When the gas-phase dissociative electron attachment e⁻ + SnCl2(NEtMe) → SnCl2⁻ + NEtMe is calculated with r²SCAN-D4//ωB97X-D3(BJ) (remark: not checked against measurements), the thermochemical onset at 0 K is -0.57 eV. When the gas-phase dissociative electron attachment e⁻ + PCl2(OSiMe3) → PCl(OSiMe3) + Cl⁻ is calculated with r²SCAN-D4//ωB97X-D3(BJ) (remark: not checked against measurements), the thermochemical onset at 0 K is -0.08 eV. When the gas-phase ion-pair formation e⁻ + AlH(OEt) → Al(OEt)⁺ + H⁻ + e⁻ is calculated with B2GP-PLYP-D3(BJ)//ωB97X-D3(BJ) (remark: not checked against measurements), the thermochemical onset at 0 K is 9.44 eV. We ran PBE0-D3(BJ)//ωB97X-D3(BJ) on the gas-phase dissociative ionization e⁻ + GeH2F → GeHF⁺ + H + 2 e⁻ (remark: not checked against measurements) and found that its thermochemical onset at 0 K is 11.52 eV. We ran B2GP-PLYP-D3(BJ)//ωB97X-D3(BJ) on the dissociative attachment process e + MoClBr4 → Br + MoClBr3⁻ in the gas phase (remark: not checked against measurements) and found that its thermochemical onset at 0 K is -1.14 eV. When the gas-phase dissociative electron attachment e⁻ + V(OMe)3 → V(OMe)2 + OCH3⁻ is calculated with PBE0-D3(BJ)//ωB97X-D3(BJ) (remark: not checked against measurements), the thermochemical onset at 0 K is 1.85 eV. We ran ωB97M-V//ωB97X-D3(BJ) on the dipolar dissociation (DD) channel e⁻ + RuHCl2 → H⁻ + [RuCl2]⁺ + e⁻ (gas phase) (remark: not checked against measurements) and found that its thermochemical onset at 0 K is 11.26 eV. When the dissociative attachment process e + SO(OH) → O⁻ + S(OH) in the gas phase is calculated with CCSD(T)//ωB97X-D3(BJ) (remark: not checked against measurements), the thermochemical onset at 0 K is 3.48 eV. We ran r²SCAN-D4//ωB97X-D3(BJ) on the reaction CHF=CF(g) + e⁻ → C2HF⁺(g) + F(g) + 2e⁻ (parent molecule: 1,2-difluorovinyl radical) (remark: not checked against measurements) and found that its thermochemical onset at 0 K is 13.56 eV. When the gas-phase dissociative electron attachment e⁻ + CuCp(CO) → CuCp⁻ + CO is calculated with PBE0-D3(BJ)//ωB97X-D3(BJ) (remark: not checked against measurements; a structure keeps a stray imaginary mode), the thermochemical onset at 0 K is 1.21 eV. We ran PBE0-D3(BJ)//ωB97X-D3(BJ) on the gas-phase ion-pair formation e⁻ + SnMeI → SnI⁺ + CH3⁻ + e⁻ (remark: not checked against measurements) and found that its thermochemical onset at 0 K is 9.34 eV. We ran PBE0-D3(BJ)//ωB97X-D3(BJ) on the gas-phase dissociative ionization e⁻ + SiMe(OH) → Si(OH) + CH3⁺ + 2 e⁻ (remark: not checked against measurements) and found that its thermochemical onset at 0 K is 13.06 eV.